NaLi2BrI2 (space group I4/mmm) (at 4 GPa) was studied in DD-r²SCANH, where its calculated minimum direct band gap equals 6.936 eV. Within DFT (PBEsol), Fe3MgSn2 (space group P6/mmm) is found to have an average volume per atom of 17 A^3/atom. HfReS2Te2 (space group P3m1) was studied in rVV10, where its average volume per atom equals 24 A^3/atom. Within PET-MAD-S 1.6+D3(BJ) (machine-learned potential), K5H4F (space group Immm) is found to have an average volume per atom of 21 A^3/atom. Sn2TaSe4Te2 (space group P3m1) was studied in r²SCAN+D3(BJ), where its lowest ω_opt(Γ) (< 0 if imaginary) equals 15.85 1/cm. Fe3GaSi2 (space group P6/mmm) (under biaxial strain of -0.8% in the (0001) plane) was studied in HSE06 hybrid DFT, where its magnetization M equals 0.0 Bohr magnetons per atom. CoNi2Ag (space group R-3m) was studied in EAM (force field), where its average volume per atom equals 13 A^3/atom. SnHgSe2 (space group P63mc) was studied in r²SCAN+rVV10, where its lowest ω_opt(Γ) (< 0 if imaginary) equals 11.75 1/cm.